cesium strontium iodide Cs$_2$SrI$_4$ (space group I4/mmm) by r2SCAN+rVV10, harmonic → r2SCAN wavenumber of the lowest Γ-point optical phonon (negative when imaginary) 37 cm^-1, r2SCAN frequency of the highest-lying Γ phonon before the LO-TO correction 100 cm^-1, DFT (r2SCAN) frequency of the lowest-lying period-doubling lattice mode (imaginary taken as negative) -6 cm^-1, upper limit of the r2SCAN phonon spectrum 119 cm^-1
sodium copper hydride NaCuH$_3$ (space group Pm$\bar{3}$m) by r2SCAN, harmonic → r2SCAN wavenumber of the lowest Γ-point optical phonon (negative when imaginary) 192 cm^-1, r2SCAN frequency of the highest-lying Γ phonon before the LO-TO correction 1342 cm^-1, DFT (r2SCAN) frequency of the lowest-lying period-doubling lattice mode (imaginary taken as negative) -305 cm^-1, wavenumber of the largest imaginary mode at the r²SCAN level (written as negative, 0 if absent) -305 cm^-1, upper limit of the r2SCAN phonon spectrum 1370 cm^-1, wavenumber of the octahedral tilting mode at the r2SCAN level (negative when imaginary) 585 cm^-1